Computed values

crystal, space group, case, theory, electron work function [eV]
tetragonal Al2MoRu3, "P4/mmm, #123", "(110) slab, 8.4 Å thick", HISS, 4.8
orthorhombic Mn2NPY, "Cmcm, #63", "(100) slab, 3.6 Å thick", PBEsol, 3.8